[PW91] NaLiTaNbO6 (space group R3): effective mass of electrons = 1.03 m₀
[DFT-r2SCAN] ordered Hf0.25Zr0.75O2 (space group Amm2), (001)-plane biaxial strain: -3%: effective mass of electrons = 0.98 m₀
[rev-vdW-DF2] NiN6H12O4 (space group C2/m), +3.6% uniaxial strain along [010] (remark: doubtful): effective mass of electrons = 5.62 m₀
[PBE+D3] F6 Hg2 Sn1 (space group P-31m): effective mass of electrons = 0.39 m₀
[DFT-PBE] Y2Sc2GaN5 (space group C2/m): effective mass of electrons = 0.33 m₀
[r2SCAN+rVV10] TiO2-II (space group Pbcn) (remark: doubtful): effective mass of electrons = 1.99 m₀ [experiment: TiO2 (anatase, I41/amd): electron mass 1 m_e (smallest effective mass, slightly oxygen-deficient)]
[SCAN] Mg1 O4 Sn3 (space group P4mm), pressure: 0.5 GPa: effective mass of electrons = 0.45 m₀
[DFT-PBEsol] In3 O6 Sc1 (space group R3), (0001)-plane biaxial strain: +0.8%: effective mass of electrons = 0.25 m₀
[DFT-PBE] ordered Mg0.375Zn0.25Cd0.375Se (space group Pm), lattice parameters set to Mg3Zn2Cd3S8 values: effective mass of electrons = 0.10 m₀
[rev-vdW-DF2] Cl3 Nb1 O1 (space group P4_2/mnm), pressure: 3 GPa: effective mass of electrons = 1.01 m₀
[PBE+D3(BJ)] Ca1 Cl4 Mg1 (space group C2/m): effective mass of electrons = 0.52 m₀
[DFT-PBEsol] K3NaTe2O6 (space group P-3), -1.2% biaxial strain in the (0001) plane: effective mass of electrons = 1.16 m₀
[DFT-PBEsol] Al1 Ga1 O3 (space group R3c), uniaxially strained by +1.6% along [0001]: effective mass of electrons = 0.32 m₀
[r2SCAN+D3(BJ)] Hf1 Mg2 O6 Si1 (space group R3): effective mass of electrons = 0.77 m₀
[PBEsol+D3] ordered Sn0.25Ge0.25Si0.5O2 (space group Cmm2), (100)-plane biaxial strain: -1.6%: effective mass of electrons = 0.33 m₀
[DFT-PBEsol] theta-Al2O3 (space group C2/m), +1.5% uniaxial strain along [010]: effective mass of electrons = 0.36 m₀